formula & system & method & remark & CBM depth below vacuum [eV] \\
\hline
Bi3SbTe6 & sheet, -2.4% biaxial strain in its plane & PBEsol & - & 4.01 \\
AgInI₂ & isolated sheet, uniaxial strain of +0.8% parallel to the shortest primitive vector & LAK & - & 3.19 \\
Ti2S3Se & sheet & PBE & doubtful & 5.90 \\
NiAsS₃ & isolated sheet, at the lattice parameters of NiPS₃ & revPBE & doubtful & 5.00 \\
Bi₂Te₃ & isolated sheet & LDA & - & 4.59 \\
GeS & isolated sheet, uniaxial strain of -0.75% parallel to the shortest primitive vector & PBE & - & 3.36 \\
BiSbSe₃ & isolated sheet, +2% in-plane biaxial strain & LDA & - & 5.36 \\
ordered In₀.₇₅Ga₀.₂₅Te & isolated sheet & PBE & - & 4.13 \\
GeSSe & isolated sheet & PW91 & doubtful & 5.51 \\
PtS₂ & isolated sheet & PBE & - & 4.59 \\
SnBi₂Te₄ & isolated sheet & PBEsol & - & 4.41 \\
CuInSe₂ & isolated sheet & HSEsol & - & 4.07 \\